learned potential, on a structure that it relaxed and DFT didn't predicts that the (110) surface of Mg2CoIr5B2 in P4/mbm has a sulfur adsorption energy predicted by a machine-learning interatomic potential on a structure optimised by the potential rather than by DFT of -2.89 eV.